{"compound": "P3112 V6C5(0001) on I4/mmm WSi2(110)", "method": "r2SCAN+rVV10", "interfacial work of separation [J/m^2]": 4.37, "shortest nearest-neighbor distance across the interface [Å]": 1.93, "Φ(V6C5) − Φ(WSi2) [eV]": 1.08}